{"compound": "the reaction cyclo[CH(O)CHCHCHCH]* → (Cp)* + O* on Cu(111)", "method": "rev-vdW-DF2", "remark": "this method missed its lab check", "activation barrier from the adsorbed reactant [eV]": 0.42}
{"compound": "Sn-substituted Ruddlesden-Popper Sr5Ti4O13 (1 Sn on Ti sites per 2 f.u.)", "system": "at zero stress, C2 phase, undistorted RP axes with a ≤ b", "method": "DFT (LDA)", "remark": "the same calculation in PBEsol on the r2SCAN+rVV10 structure missed its lab check; its symmetry isn't settled", "optical permittivity along a": 5.56, "optical permittivity along b": 5.56, "optical permittivity along c": 5.41}
{"compound": "Cl on O's site in amorphous In-Ga oxide (In:Ga = 2:1)", "method": "HISS", "remark": "a learned potential made the glass; not checked against measurements; only 4 of 8 sites gave a value; the sites that gave a value needn't be typical; some of the neutral vacancies are shallow in r2SCAN, and may ionise in a larger cell", "standard deviation over sites of the Fermi level, counted upwards from the conduction band minimum, at which the ion takes two electrons and parts into a neutral O vacancy and a distant ion (charge +1) [eV]": 0.38}
{"compound": "near-interface oxygen interstitial in SiO2/4H-SiC(1-100)", "system": "depth 1.8 Å in 4H-SiC (interface 2), coordination 1C+1Si for q = +2, 3Si for q = -2", "method": "TASK", "remark": "one site in one model; one charge is only metastable; includes a wider rearrangement of the stack; the defect moves or rebonds away from this site; the same calculation in HSE06 missed its lab check", "transition level above valence band of 4H-SiC (+2/0) [eV]": -0.79, "transition level above valence band of 4H-SiC (+1/0) [eV]": -0.88, "transition level above valence band of 4H-SiC (0/-1) [eV]": 4.68, "transition level above valence band of 4H-SiC (0/-2) [eV]": 3.32}
{"compound": "transition state of the gas-phase protolysis Al(CH3CH(CH3)O)(CH3)2 + HI → Al(CH3CH(CH3)O)(CH3)I + CH4", "system": "singlet reaction channel", "method": "ωB97X-D3(BJ)", "Al-C distance (breaking bond) [Å]": 2.03, "Al-C Mayer bond order (breaking bond)": 0.86, "H-I distance (breaking bond) [Å]": 1.75, "H-I Mayer bond order (breaking bond)": 0.66, "Al-I distance (forming bond) [Å]": 2.87, "Al-I Mayer bond order (forming bond)": 0.39}
{"compound": "wurtzite aluminum nitride", "system": "germanium-germanium pair (Ge_{Al}–Ge_{Al}), charge 0, atom: Ge with 3 N at 2.00 to 2.01 Å, part of the defect", "method": "DFT-r2SCAN", "Bader charge of Ge (ground state) [e]": 1.01}
{"compound": "freestanding monolayer 2H-WS2 with CF at the S site", "method": "rev-vdW-DF2", "remark": "such values missed their lab check", "transition level above valence band (0/-1) [eV]": 0.55, "transition level below conduction band (0/-1) [eV]": 1.32, "transition level relative to the vacuum level (0/-1) [eV]": -5.38}
{"compound": "titanium nitride (TiN)", "space_group": "Fm-3m, No. 225", "system": "pure shear stress on the (111) plane in the [1-10] direction", "method": "DFT-PBEsol", "true shear stress (at 1.4% shear strain) [GPa]": 3.18, "true shear stress (at 3.5% shear strain) [GPa]": 7.81, "true shear stress (at 7% shear strain) [GPa]": 15.0, "true shear stress (at 10.5% shear strain) [GPa]": 21.6, "true shear stress (at 14% shear strain) [GPa]": 27.3, "true shear stress (at 17.5% shear strain) [GPa]": 31.8}
{"compound": "hydroxyl-terminated beta-Ga2O3 (010) surface carrying 5.8 OH/nm² at terminal sites and 5.8 OH/nm² at bridging sites", "system": "C atom (in CH2Ga; bonded to 2 H and Ga, and to Ga of the surface) of the adsorbed product of the step O-GaMe2* → O-Ga(CH2)* + CH4 (earlier: GaMe3 binds at O-H and loses Me as CH4), surface coverage 0.73 nm⁻²", "method": "r²SCAN ΔSCF on r²SCAN+rVV10 geometries", "remark": "not checked against measurements; the product may have lower forms", "core-level C 1s binding-energy shift (relative to C bonded to 3 H and Ga in gaseous GaMe3) [eV]": -1.37, "initial-state part of the C 1s shift (relative to C bonded to 3 H and Ga in gaseous GaMe3) [eV]": 0.44, "final-state (screening) part of the C 1s shift (relative to C bonded to 3 H and Ga in gaseous GaMe3) [eV]": -1.81}
{"compound": "Al2O3 layer on the (0001) surface of Al0.25Ga0.75N", "system": "Ga atom (bonded to 1 O at 1.88 Å, 2 N at 1.91 Å and 1 F at 1.92 Å; bonded to the added F; 0.8 Å into the Al0.25Ga0.75N from the interface at the Ga face (0001) of Al0.25Ga0.75N) at an N vacancy with added F (charge 0; 0.6 Å into the Al0.25Ga0.75N from the interface at the Ga face (0001) of Al0.25Ga0.75N) in a stack", "method": "HSE06 ΔSCF", "remark": "atoms' shifts narrowly missed their lab check; one small model of the interface; the glass has partly ordered", "core-level Ga 2p binding-energy shift (relative to the mean line inside the Al0.25Ga0.75N without the defect) [eV]": 1.16}
{"compound": "SiH3CH3/Mo3Si(110) (Si termination, PF3 precoverage 3.7 nm⁻²)", "system": "periodic surface cell of 1.35 square nanometres", "method": "r²SCAN+rVV10//rev-vdW-DF2", "remark": "the same calculation in rev-vdW-DF2 missed its lab check on clean surfaces; the layer rearranges into a higher form than its reference, and a lower one may exist", "adsorption energy (negative if bound) [eV]": -1.11, "change in adsorption energy from the clean surface (positive if weaker) [eV]": 0.43}
{"compound": "reaction in water with H2O and Sn(OH)(CH3)2(OSn(OH)2(CH3)) as reactants and Sn(OH)2(CH3)2 and Sn(OH)3(CH3) as products", "system": "1 M in pure H2O, no dissociation, no explicit solvent waters", "method": "DLPNO-CCSD(T)/CBS//B3LYP-D4 plus ωB97M-V/SMD solvation", "remark": "checked against only a few measurements", "Gibbs energy of reaction at 25 °C [kJ/mol]": -1.6}